DFT results

Within optB88-vdW, Ge_Mo (site 1 of 2) in delta-MoN [P6₃mc] (1/16 substitution) is found to have a DOS near EF (about ±0.4 eV) of 0.452 states/eV per atom.